DFT results

At the HSE06 ΔSCF on r2SCAN+rVV10 geometries level, a C atom (in C6H20HfN3O3Zr; bonded to 3 H and N; one of 6 alike) of the adsorbed product of the step Zr-O-H* + Hf(NMe2)4 → Zr-O-Hf(NMe2)3* + HNMe2 (earlier: ZrCl4 binds at O-H and loses Cl as HCl, then H2O replaces the grafted group's Cl with OH, releasing HCl (three times)) on α-cristobalite SiO2(101) with 4.9 single silanols per nm² (coverage 0.61 per nm²) (remark: not checked against measurements; the product may have lower forms) shows a core-level C 1s binding-energy shift relative to C bonded to 3 H and N in gaseous Hf(NMe2)4, a mean over 8 such atoms of -0.17 eV.

At the HSE06 ΔSCF on r2SCAN+rVV10 geometries level, a C atom (bonded to H, 2 C and Hf; one of 8 alike) of intact adsorbed Hf(MeCp)2Me(OMe) on (-111)-oriented monoclinic HfO2 after surface hydroxylation (2.3 × 10¹⁴ terminal and 2.3 × 10¹⁴ bridging OH groups/cm²) (adsorption density 0.76 nm⁻²) (remark: not checked against measurements) shows a core-level C 1s binding-energy shift (relative to C bonded to H, 2 C and Hf in gaseous Hf(MeCp)2Me(OMe), a mean over 8 such atoms) of -0.25 eV.

According to HSE06 ΔSCF on r2SCAN+rVV10 geometries, a C atom (bonded to H and 2 C, and to Si of the surface; one of 2 alike) of intact adsorbed aniline on 4H-SiC slab with a bare (11-20) face (adsorption density 0.93 nm⁻²) (remark: not checked against measurements) has a C 1s BE shift vs. C bound to H and 2 C in aniline vapor, averaged over 2 such atoms of -0.36 eV.

According to PBEsol ΔSCF on HSE06 geometries, a C atom (bonded to 1 H at 1.08 Å and 3 Si at 1.85 to 1.86 Å; bonded to the added H; 3.9 Å into the 4H-SiC from the interface at the Si face (0001) of 4H-SiC) at a Si vacancy with added 3 H (charge -1; 3.4 Å into the 4H-SiC from the interface at the Si face (0001) of 4H-SiC) in a stack of SiO2 on the polar faces of 4H-SiC (remark: atoms' shifts narrowly missed their lab check; one small model of the interface) has a C 1s core-level shift (CLS) referenced to the average binding energy inside the 4H-SiC with the defect absent of -0.52 eV, an initial-state part of ΔE_B(C 1s) w.r.t. the mean E_B of interior sites in 4H-SiC with the defect absent of -0.81 eV and a C 1s final-state shift with respect to the mean line in the interior of pristine 4H-SiC of 0.29 eV.

At the r2SCAN ΔSCF on r2SCAN+rVV10 geometries level, a C atom (in C2H5; bonded to 3 H and C) of reacted AlEt3 (split into C4H10Al (on O) and C2H5 (on Zn)) on hydroxylated wurtzite ZnO(0001) surface with 5.6 OH per nm² in bridge sites (adsorption density 0.92 nm⁻²) (remark: not checked against measurements; the slab has an unscreened polarization field; other products may be lower) shows a C 1s chemical shift ΔE_b against C with 3 H and one C as neighbours in a free triethylaluminium (TEAl) molecule of -2.73 eV, an initial-state part of the C 1s binding-energy shift relative to C bonded to 3 H and C in gas-phase AlEt3 of -1.26 eV and a screening contribution to the C 1s CLS with respect to C bonded to 3 H and C in AlEt3(g) of -1.47 eV.

At the PBEsol ΔSCF on r2SCAN+rVV10 geometries level, a C atom (bonded to 3 H and O) of intact adsorbed Hf(MeCp)2Me(OMe) on clean Ru(0001) surface (adsorption density 0.63 nm⁻²) (remark: not checked against measurements; partly dissociated, with a bond stretched by over 18%; at best metastable, as a reacted form is lower) shows a core-level C 1s binding-energy shift (relative to C bonded to 3 H and O in gaseous Hf(MeCp)2Me(OMe), after adding the adsorbate-free surface's work function) of -0.67 eV.

According to HSE06 ΔSCF on r2SCAN+rVV10 geometries, a C atom (bonded to 2 H, O and C; one of 3 alike) of intact adsorbed (3-aminopropyl)triethoxysilane on amorphous Al2O3 surface at a coverage of 7.2 OH per nm² (adsorption density 0.45 nm⁻²) (remark: not checked against measurements; one small patch, and a learned potential made the glass; the surface is metastable, as it has a lower form) has a core-level C 1s binding-energy shift (relative to C bonded to 2 H, O and C in gaseous APTES) of -0.07 eV.

According to r2SCAN ΔSCF on r2SCAN+rVV10 geometries, a C atom (in C2H6Al; bonded to 3 H and Al; one of 2 alike) of the adsorbed product of the step Ge-H* + AlMe3 → Ge-AlMe2* + CH4 on dimerized Ge(100) (2×1) with a monolayer of H, one on each dimer atom (adsorption density 0.78 nm⁻²) (remark: not checked against measurements; the product may have lower forms) has a ΔBE(C 1s) vs. C bonded to 3 H and Al in AlMe3(g) of -0.92 eV, an initial-state contribution to the C 1s core-level shift relative to C bonded to 3 H and Al in gas-phase AlMe3 of 0.60 eV and a final-state relaxation contribution to the C 1s BE shift with respect to the C atom bonded to 3 H and Al in the gas-phase trimethylaluminium molecule of -1.52 eV.

According to PBEsol ΔSCF on r2SCAN+rVV10 geometries, a C atom (in CH3; bonded to 3 H, and to 2 Mo of the surface) of reacted Hf(MeCp)2Me(OMe) (split into C13H17HfO (on Mo and O) and CH3 (on Mo)) on Mo(110) surface with a 1/2 ML (2×1) oxygen overlayer in threefold sites (adsorption density 0.55 nm⁻²) (remark: not checked against measurements; other products may be lower) has a core-level C 1s binding-energy shift (relative to C bonded to 3 H and Hf in gaseous Hf(MeCp)2Me(OMe), after adding the adsorbate-free surface's work function) of 0.45 eV.

According to PBEsol ΔSCF on r2SCAN+rVV10 geometries, a C atom (in C4H12HfN2; bonded to 3 H and N; one of 4 alike) of the adsorbed product of the step Hf(NMe2)3* → Hf(NMe2)2* + NMe2* (earlier: Hf(NMe2)4 dissociates at its bond to NMe2) on clean (-111) face of ZrO2 in the monoclinic phase (adsorption density 0.75 nm⁻²) (remark: not checked against measurements; the product may have lower forms) has a core-level C 1s binding-energy shift relative to C bonded to 3 H and N in gaseous Hf(NMe2)4, a mean over 8 such atoms of -0.05 eV.

At the PBEsol ΔSCF on r2SCAN+rVV10 geometries level, a C atom (bonded to 3 C) of intact adsorbed Ru(EtCp)2 on pristine (010) facet of Pnma NiSi (smallest lattice constant b) (adsorption density 0.44 nm⁻²) (remark: not checked against measurements; the thin slab distorts; the surface is metastable, as it has a lower form; partly dissociated, with a bond stretched by over 18%) shows a core-level C 1s binding-energy shift (relative to C bonded to 3 C and Ru in gaseous Ru(EtCp)2, after adding the adsorbate-free surface's work function) of -1.24 eV.

At the PBEsol ΔSCF on r2SCAN+rVV10 geometries level, a C atom (bonded to 2 O and C, and to O of the surface) of intact adsorbed acetic acid on clean bixbyite In2O3(111) surface (adsorption density 0.56 nm⁻²) (remark: not checked against measurements; at best metastable, as a reacted form is lower) shows a C 1s XPS chemical shift referenced to the C atom bonded to C and 2 O in the free AcOH molecule of -1.93 eV.

At the r2SCAN ΔSCF on r2SCAN+rVV10 geometries level, a C atom (in C2H5; bonded to 3 H and C) of the adsorbed product of the step AlEt3 → AlEt2* + Et* on bare TiN(100) (coverage 0.86 per nm²) (remark: not checked against measurements; the product may have lower forms) shows a core-level C 1s binding-energy shift (relative to C bonded to 3 H and C in gaseous AlEt3, after adding the adsorbate-free surface's work function) of -2.59 eV, an initial-state part of the C 1s shift (relative to C bonded to 3 H and C in gaseous AlEt3, after adding the adsorbate-free surface's work function) of -0.51 eV and a final-state (screening) part of the C 1s shift (relative to C bonded to 3 H and C in gaseous AlEt3, after adding the adsorbate-free surface's work function) of -2.08 eV.

At the HSE06 ΔSCF on r2SCAN+rVV10 geometries level, a C atom (in C4H10GaO; bonded to 2 H, C and Ga) of the adsorbed product of the step O-GaEt2* + N2O → O-GaEt(OEt)* + N2 (earlier: GaEt3 binds at O-H and loses Et as C2H6) on β-phase Ga2O3 (010) facet with a hydroxyl layer of 5.8 terminally bound and 5.8 bridge-bonded OH per nm² (adsorption density 0.73 nm⁻²) (remark: not checked against measurements; the product may have lower forms) shows a core-level binding-energy shift of C 1s with respect to C bonded to 2 H, C and Ga in GaEt3 vapor of 0.21 eV.

At the PBEsol ΔSCF on r2SCAN+rVV10 geometries level, a C atom (in C6H16NSi; bonded to H, 2 C and N; one of 2 alike) of reacted SiH3(NiPr2) (split into C6H16NSi (on Si) and H (on Si)) on bare Si(100) p(2×2) surface with tilted dimers (adsorption density 0.85 nm⁻²) (remark: not checked against measurements; other products may be lower) shows a core-level C 1s binding-energy shift (relative to C bonded to H, N and 2 C in gaseous SiH3(NiPr2)) of -0.15 eV.

According to HSE06 ΔSCF on r2SCAN+rVV10 geometries, a C atom (in CH3; bonded to 3 H, and to Si of the surface) of reacted AlMe2(OiPr) (split into C4H10AlFO (with F from the slab, on F) and CH3 (on Si)) on β-Si3N4(0001) with 6.0 F and 6.0 NH per nm² (coverage 0.67 per nm²) (remark: not checked against measurements; other products may be lower) has a C 1s CLS (reference: C bonded to 3 H and Al in AlMe2(OiPr) gas) of -0.38 eV.

According to r2SCAN ΔSCF on r2SCAN+rVV10 geometries, a C atom (in C2H5O; bonded to 3 H and C) of the adsorbed product of the step OH* + EtOH → OEt* + H2O on hydroxylated rutile SnO2(110) with 4.7 terminal and 4.7 bridging OH per nm² (adsorption density 0.78 nm⁻²) (remark: not checked against measurements; the product may have lower forms) has a ΔBE(C 1s) relative to the C bonded to 3 H and C in gaseous C2H5OH of -0.94 eV, an initial-state part of the C 1s shift (relative to C bonded to 3 H and C in gaseous EtOH) of 0.27 eV and a final-state (screening) part of the C 1s shift (relative to C bonded to 3 H and C in gaseous EtOH) of -1.21 eV.